Simulation summary

DFT (LDA) run on wurtzite MgSe, substitutional carbon impurity at the selenium site (CSe), 1 of 24 replaced (remark: doubtful: differences from other cells or methods may come from unequal k-meshes, smearings or other settings) finished: highest spin moment of any atom = 0.669 μ_B